Calculated properties

| Crystal | System | Method | Remark | Interatomic distance between bonded Cl and B atoms [Å] | Adsorbate–surface Cl–Si bond length [Å] | z coordinate relative to the highest non-hydrogen atom of the slab without adsorbate [Å] |
|---|---|---|---|---|---|---|
| clean β-Si3N4(0001) slab | Cl atom (in BCl2; bonded to B, and to Si of the surface) of reacted BCl3 (split into BCl2 (on N and Si) and Cl (on Si)), adsorbate coverage of 0.67 per nm² | r2SCAN+rVV10 | the surface is metastable, as it has a lower form; other products may be lower | 1.85 | 2.32 | 1.5 |